{"compound": "MnCr2O8", "space_group": "P-3", "system": "sheet, 1 layer", "method": "HISS", "magnetic moment [Bohr magnetons per atom]": 0.3}
{"compound": "NiBi2O6 (001)", "space_group": "P42/mnm", "system": "9.8 Å slab", "method": "PBEsol", "magnetic moment [Bohr magnetons per atom]": 0.0}
{"compound": "NbCrS5", "space_group": "P21/m", "method": "rVV10", "magnetic moment [Bohr magnetons per atom]": 0.4}
{"compound": "dicobalt germanide (001)", "space_group": "P4/nmm", "system": "17.5 Å slab", "method": "r²SCAN+rVV10", "magnetic moment [Bohr magnetons per atom]": 0.9}
{"compound": "PdNi3 (11-20)", "space_group": "R-3m", "system": "5.1 Å slab", "method": "vdW-DF2", "magnetic moment [Bohr magnetons per atom]": 0.6}
{"compound": "Ca3RuFe2O9", "space_group": "P-3m1", "method": "r²SCAN+rVV10", "magnetic moment [Bohr magnetons per atom]": 0.7}
{"compound": "MgVI4", "space_group": "P2/m", "system": "sheet, 1 layer", "method": "HSE06+D3", "magnetic moment [Bohr magnetons per atom]": 0.5}
{"compound": "NiTi2O5", "space_group": "Cmcm", "system": "(001) surface, 14.8 Å film", "method": "PBEsol", "magnetic moment [Bohr magnetons per atom]": 0.2}
{"compound": "NaBa2RuO6", "system": "(110)-oriented film, thickness ≈ 12 Å, N substituted for the outermost O", "method": "PBEsol", "magnetic moment [Bohr magnetons per atom]": 0.0}
{"compound": "Rh3Cu5", "space_group": "Cmmm", "method": "LDA", "remark": "doubtful", "magnetic moment [Bohr magnetons per atom]": 0.0}
{"compound": "Mn2AuC (11-20)", "space_group": "R-3m", "system": "4.3 Å slab", "method": "HSE03", "magnetic moment [Bohr magnetons per atom]": 1.8}
{"compound": "Cr2Cu2SbS6", "space_group": "C2/m", "method": "HLE17", "magnetic moment [Bohr magnetons per atom]": 0.5}
{"compound": "Cr2PdTe6", "space_group": "P-31m", "method": "r2SCAN", "magnetic moment [Bohr magnetons per atom]": 0.6}
{"compound": "BaMn2Ge2", "space_group": "I4/mmm", "method": "SOGGA", "magnetic moment [Bohr magnetons per atom]": 0.8}
{"compound": "UPt3 (0001)", "space_group": "P63/mmc", "system": "7.4 Å slab", "method": "LDA", "magnetic moment [Bohr magnetons per atom]": 0.4}
{"compound": "MnFe3Co (100)", "space_group": "Imm2", "system": "6.0 Å slab", "method": "SCAN+rVV10", "magnetic moment [Bohr magnetons per atom]": 2.7}